With DFT (LDA), we obtain for Sc3PdGa5 (P-62m) a density of states within about 0.2 eV of the Fermi level of 0.270 states/eV per atom.
Calculations on LaTi2Ga4 (I4/mmm) with DFT-HSE06 yield a density of states within about 0.2 eV of the Fermi level of 0.551 states/eV per atom.
With DFT-r2SCAN, we obtain for epsilon-Cu3Sn (Pmmn) (+3% shear strain between [010] and [100]) a density of states within about 0.2 eV of the Fermi level of 0.257 states/eV per atom, an energy relative to the unstrained cell of 2.582 meV/atom and a shear stress of 1.889 GPa.
With DFT-PBEsol, we obtain for Na2Rh (Fm-3m) (at 3 GPa) a density of states within about 0.2 eV of the Fermi level of 1.622 states/eV per atom, a mean Fermi velocity of 1.502 10⁵ m/s, a largest spin moment on one atom of 0.000 μB and a spin polarisation near the Fermi level of -40.64 %.
With rVV10, we obtain for InSeH (P-1) a density of states within about 0.2 eV of the Fermi level of 0.236 states/eV per atom.
With DFT-r2SCAN, we obtain for La2AuCu (P4/mmm) a density of states within about 0.2 eV of the Fermi level of 0.829 states/eV per atom, a mean Fermi velocity of 4.598 10⁵ m/s, a Drude plasma energy (mean over directions) of 5.099 eV, a Drude plasma energy (in the basal plane) of 5.262 eV, a Drude plasma energy (along c) of 4.756 eV and a resistivity times mean free path, ρλ (mean over directions) of 11.86 10⁻¹⁶ Ω m².
With DFT (LDA), we obtain for TiV2S4Se2 (P-3m1) a density of states within about 0.2 eV of the Fermi level of 0.625 states/eV per atom and a largest spin moment on one atom of 0.001 μB.
Calculations on PdCu5 (P-62m) with BEEF-vdW yield a density of states within about 0.2 eV of the Fermi level of 0.345 states/eV per atom.
Calculations on NbPdGe (P-6m2) with DFT-r2SCAN yield a density of states within about 0.2 eV of the Fermi level of 0.695 states/eV per atom, a Drude plasma energy (mean over directions) of 4.223 eV, a Drude plasma energy (in the basal plane) of 4.036 eV, a Drude plasma energy (along c) of 4.573 eV, a resistivity times mean free path, ρλ (mean over directions) of 11.48 10⁻¹⁶ Ω m² and a resistivity times mean free path, ρλ (in the basal plane) of 12.76 10⁻¹⁶ Ω m².
With optB88-vdW, we obtain for TiSn2Se6 (C2/m) (-2% biaxial strain in the (001) plane) a density of states within about 0.2 eV of the Fermi level of 0.350 states/eV per atom, an energy relative to the unstrained cell of 4.953 meV/atom and a mean in-plane stress, positive in tension of -1.557 GPa.
Calculations on Zr3Co (Cmcm) (+2.25% shear strain between [010] and [001]) with MS-B86bl yield a density of states within about 0.2 eV of the Fermi level of 1.218 states/eV per atom.
Calculations on LaNi4Sn (Cmmm) with DFT-r2SCAN yield a density of states within about 0.2 eV of the Fermi level of 0.734 states/eV per atom.
Calculations on W3Co (Pm-3n) with SCAN yield a density of states within about 0.2 eV of the Fermi level of 0.888 states/eV per atom, a spin polarisation near the Fermi level of -25.48 % and a largest spin moment on one atom of 1.619 μB.
With HSEsol, we obtain for Ca2Rh3Zn (R-3m) a density of states within about 0.2 eV of the Fermi level of 0.361 states/eV per atom.
Calculations on AgZrSe2 (P-3m1) with r2SCAN-L yield a density of states within about 0.2 eV of the Fermi level of 0.482 states/eV per atom and a mean Fermi velocity of 4.409 10⁵ m/s.
Calculations on MnPd2PtO6 (Cmmm) with WC yield a density of states within about 0.2 eV of the Fermi level of 0.407 states/eV per atom, a spin polarisation near the Fermi level of -24.58 % and a largest spin moment on one atom of 4.111 μB.
Calculations on AlB2-type calcium disilicide (at 5 GPa) with DFT-r2SCAN yield a density of states within about 0.2 eV of the Fermi level of 0.457 states/eV per atom and a mean Fermi velocity of 6.785 10⁵ m/s.
With DFT-r2SCAN, we obtain for Fe3GeAl2 (P4/mmm) (remark: doubtful: it relaxed to a cell whose proportions differ from the given one's by over 8%) a density of states within about 0.2 eV of the Fermi level of 0.735 states/eV per atom, a spin polarisation near the Fermi level of -54.75 %, an elastic constant C11 of 55.35 GPa, an elastic constant C12 of 177.6 GPa, an elastic constant C13 of 53.97 GPa and an elastic constant C33 of 246.8 GPa.
Calculations on La2Pd2PSbO2 (P4mm) (on the lattice of La2Pd2PAsO2) with optPBE-vdW yield a density of states within about 0.2 eV of the Fermi level of 0.429 states/eV per atom.
With rev-vdW-DF2, we obtain for V2Pd (Fmmm) a density of states within about 0.2 eV of the Fermi level of 1.044 states/eV per atom and a mean Fermi velocity of 3.110 10⁵ m/s.
Calculations on rock-salt zirconium monosulfide (Fm-3m) with DFT (LDA) yield a density of states within about 0.2 eV of the Fermi level of 0.695 states/eV per atom and a mean Fermi velocity of 7.968 10⁵ m/s.
Calculations on InGa3P2Sb2 (P3m1) (on the lattice of InAl3P2Sb2) with WC yield a density of states within about 0.2 eV of the Fermi level of 0.046 states/eV per atom.
With DFT (LDA), we obtain for TiPt2Se4Te2 (P-3m1) (-2% uniaxial strain along [11-20]) a density of states within about 0.2 eV of the Fermi level of 0.499 states/eV per atom and a largest spin moment on one atom of 0.000 μB.
Calculations on InB3Sb2As2 (Amm2) with DFT-r2SCAN yield a density of states within about 0.2 eV of the Fermi level of 0.166 states/eV per atom.